Simulation summary

We ran r²SCAN on MgAl2GeO6 (R3) and found that its enthalpy of formation is -2.80 eV atom⁻¹. When monoclinic HfZrPt2Se4Te4 (#8) is calculated with HSE06+D3(BJ), the enthalpy of formation is -0.85 eV atom⁻¹. When triclinic CdHgIn2F10 (#2) is calculated with DFT-LDA (remark: doubtful: it includes the strain energy of another functional's geometry), the enthalpy of formation is -2.23 eV atom⁻¹. When monoclinic CuAl5 (#12) is calculated with MACE-MPA-0 (machine-learned potential), the enthalpy of formation is -0.01 eV atom⁻¹. We ran HSE on trigonal Cd3Zn3SeTe5 (#156) and found that its enthalpy of formation is -0.60 eV atom⁻¹. We ran GGA-PBEsol on rhombohedral YNbN2 (#166) and found that its enthalpy of formation is -1.55 eV atom⁻¹. We ran DFT-LDA on tetragonal Cu2CdZnO4 (#121) (remark: doubtful: it includes the strain energy of another functional's geometry) and found that its enthalpy of formation is -1.09 eV atom⁻¹. When PdCu2Sn4 (R-3m) is calculated with SevenNet-0 (machine-learned potential), the enthalpy of formation is -0.15 eV atom⁻¹.